Computed values

Formula; Symmetry; Functional; Result
YVO3; Pnma; r2SCAN+U+rVV10; formation energy -3.30 eV/atom
biphosphammite (ammonium dihydrogen phosphate); -; diffusion Monte Carlo on cohesion (with LDA's fixed nodes); cohesive energy by diffusion Monte Carlo 4.08 eV per atom